{"formula": "Cd2GeSiP4", "sg": "I-4, tetragonal", "xc": "r2SCAN + SOC", "valence spin splitting [meV]": 0.00, "conduction spin splitting [meV]": 0.00, "conduction spin splitting coefficient α [eV Å]": 0.08}
{"formula": "ZrRuAs", "sg": "P-62m", "xc": "r²SCAN", "remark": "metallic, and in good metals electrons carry most of the heat", "bulk over shear modulus": 2.31, "longitudinal sound speed [km/s]": 5.94, "transverse sound speed [km/s]": 3.11, "mean sound speed [km/s]": 3.48, "Debye temperature [K]": 407, "minimum lattice thermal conductivity [W/(m K)]": 1.0}
{"formula": "Ag2PdF5", "sg": "C2/c", "xc": "r²SCAN", "electron mass (along b) [m_e]": 2.6}
{"formula": "nickel palladium gold selenide (Ni3Pd2AuSe8)", "sg": "R3m, rhombohedral", "xc": "r²SCAN", "sizes of spin moments (with spin-orbit coupling, Ni) [μB]": 0.53, "net spin moment (with spin-orbit coupling) [μB per formula unit]": 1.53}
{"formula": "yttrium rhodium arsenide (Y2RhAs)", "sg": "Amm2, orthorhombic", "xc": "r²SCAN", "resistivity times mean free path along worst axis [×10⁻¹⁶ Ω m²]": 371}
{"formula": "potassium gallium hydride (KGaH4)", "sg": "P42/nmc, tetragonal", "xc": "r²SCAN", "mean electron mass [electron masses]": 0.50}
{"formula": "GdSiO3(OH)", "sg": "P21/c, monoclinic", "xc": "r2SCAN shifted to the HSE06 gap", "onset of direct absorption at 1 per μm [eV]": 6.94, "computed onset above band gap [eV]": 0.51, "onset of direct absorption at 10 per μm [eV]": 7.50, "direct absorption at 589 nm [per μm]": 0.00, "efficiency of an ideal solar cell 0.5 μm thick by direct absorption [%]": 0.0}
{"formula": "cesium chromium telluride (CsCrTe2)", "sg": "R3m, rhombohedral", "xc": "r2SCAN+rVV10", "hole mass (in the ab plane) [m_e]": 0.61}
{"formula": "nickel germanide (Ni5Ge2)", "sg": "Cccm, orthorhombic", "xc": "r²SCAN", "states at the Fermi level [per eV per atom]": 0.65}
{"formula": "intermetallic Nb3Rh4Zn", "sg": "Pmma, orthorhombic", "xc": "r²SCAN", "states at the Fermi level per eV per atom of its element (Nb 4d)": 0.82, "states at the Fermi level per eV per atom of its element (Rh 4d)": 0.36, "states at the Fermi level per eV per atom of its element (Zn 3d)": 0.015}
{"formula": "Na3SeF", "sg": "Pm-3m, cubic", "xc": "r2SCAN shifted to the HSE06 gap", "refractive index at long wavelengths": 1.86, "electronic permittivity": 3.45, "refractive index at 589 nm": 1.93, "Abbe number": 16, "onset of direct absorption at 1 per μm [eV]": 3.46, "computed onset above band gap [eV]": 0.22}
{"formula": "calcium zinc rhodium oxide (Ca2ZnRhO6)", "sg": "P21/c, monoclinic", "xc": "r²SCAN", "nearest neighbours (Rh–O) [Å]": 1.93, "nearest neighbours (Zn–O) [Å]": 2.03, "nearest neighbours (Ca–O) [Å]": 2.31}
{"formula": "Sc6RuIr5", "sg": "Cmmm", "xc": "r²SCAN", "elastic constant (C11) [GPa]": 294, "elastic constant (C12) [GPa]": 121, "elastic constant (C13) [GPa]": 116, "elastic constant (C22) [GPa]": 294, "elastic constant (C23) [GPa]": 116, "elastic constant (C33) [GPa]": 299}
{"formula": "lanthanum gold silicide (La6AuSi2)", "sg": "Immm, orthorhombic", "xc": "r²SCAN", "states at the Fermi level [per eV per atom]": 0.90}
{"formula": "lanthanum manganese platinum phosphide (La2MnPt7P3)", "sg": "I-4m2, tetragonal", "xc": "r²SCAN", "quadrupole coupling size (Mn) [MHz]": 1.53, "highest NQR line (Mn) [MHz]": 0.431}
{"formula": "intermetallic Ti5Ga6", "sg": "Immm, orthorhombic", "xc": "r²SCAN", "states at the Fermi level per eV per atom of its element (Ti 3d)": 0.85, "states at the Fermi level per eV per atom of its element (Ga 4s)": 0.016, "states at the Fermi level per eV per atom of its element (Ga 4p)": 0.15}
{"formula": "barium calcium plutonium oxide (Ba4CaPu3O12)", "sg": "C2/m, monoclinic", "xc": "r2SCAN+U", "net moment [μB per atom]": 0.20}
{"formula": "intermetallic Mg8PtCu2", "sg": "C2/m, monoclinic", "xc": "r²SCAN", "volume [Å³ per atom]": 18.4}
{"formula": "lanthanum aluminum germanide (La3Al4Ge6)", "sg": "P-3m1, trigonal", "xc": "r²SCAN", "absorption of a small sphere in water (400 to 700 nm) [μm²/μm³]": 12, "absorption of a small sphere in water (700 to 1350 nm) [μm²/μm³]": 6.5}
{"formula": "NiAlTeO6", "sg": "P42nm, tetragonal", "xc": "r2SCAN+U", "nearest neighbours (Al–O) [Å]": 1.87, "nearest neighbours (Te–O) [Å]": 1.89, "nearest neighbours (Ni–O) [Å]": 1.91}
{"formula": "D019 Ti3Ga", "sg": "P63/mmc", "xc": "r²SCAN", "colour CIELAB (L*)": 79, "colour CIELAB (a*)": 0.00, "colour CIELAB (b*)": 3, "colour CIELAB (C*)": 3}
{"formula": "intermetallic Rb2AgBi", "sg": "Cmcm, orthorhombic", "xc": "r2SCAN shifted to the HSE06 gap + SOC", "refractive index at long wavelengths": 2.81, "electronic permittivity": 7.88, "refractive index at 589 nm": 3.79, "birefringence at long wavelengths": 0.537, "birefringence at 589 nm": 1.617, "onset of direct absorption at 1 per μm [eV]": 1.46}
{"formula": "intermetallic CaAgAu2Zn2", "sg": "P-3m1, trigonal", "xc": "r²SCAN", "states at the Fermi level [per eV per atom]": 0.33}
{"formula": "intermetallic Mg3Ag2Ga3", "sg": "Cmcm, orthorhombic", "xc": "r²SCAN", "energy of formation [eV per atom]": -0.12}